crystal, symmetry, case, functional, remark, result
Ca2CuPd2, -, "thin film exposing the (100) face, ~7 Å thick, indexed on the ordered crystal's axes, outermost Ca replaced by Ba", mBEEF, -, density of states within about 0.2 eV of the Fermi level 0.356 states/eV per atom
tetragonal GeTe4Y5, No. 87, -, HSEsol, -, density of states within about 0.2 eV of the Fermi level 0.441 states/eV per atom
tetragonal Pd2Si2Y(100), No. 139, 12.3 Å slab, r2SCAN+SOC, -, density of states within about 0.2 eV of the Fermi level 0.588 states/eV per atom
TiPt5, Cmmm, "(100) surface, 9.7 Å film", DFT-HSE06, -, density of states within about 0.2 eV of the Fermi level 0.537 states/eV per atom
tetragonal In3PtSc4(110), No. 123, 4.6 Å slab, DFT-r2SCAN, doubtful, density of states within about 0.2 eV of the Fermi level 0.699 states/eV per atom
tetragonal CCrGeMn2(100), No. 140, 10.4 Å slab, DFT-PBEsol, -, density of states within about 0.2 eV of the Fermi level 0.815 states/eV per atom; spin polarisation near the Fermi level 5.60 %
hexagonal Au3Cu2Zn3(10-10), No. 189, 18.1 Å slab, r2SCAN+SOC, -, density of states within about 0.2 eV of the Fermi level 0.309 states/eV per atom
monoclinic Co2NiSe4(010), No. 12, 8.9 Å slab, DFT-r2SCAN, -, density of states within about 0.2 eV of the Fermi level 0.602 states/eV per atom
tetragonal NbPd4(100), No. 87, 6.2 Å slab, DFT (LDA), -, density of states within about 0.2 eV of the Fermi level 0.951 states/eV per atom
tetragonal GaSc2Sn3(001), No. 141, 22.6 Å slab, DFT-PBEsol, -, density of states within about 0.2 eV of the Fermi level 0.544 states/eV per atom
hexagonal Ge2Mn6P(10-10), No. 189, 5.5 Å slab, HSEsol, -, density of states within about 0.2 eV of the Fermi level 0.430 states/eV per atom; spin polarisation near the Fermi level -48.79 %; largest spin moment on one atom 4.072 μB
tetragonal TaTi, No. 129, -, DFT-PBEsol, -, density of states within about 0.2 eV of the Fermi level 1.790 states/eV per atom; mean Fermi velocity 3.367 10⁵ m/s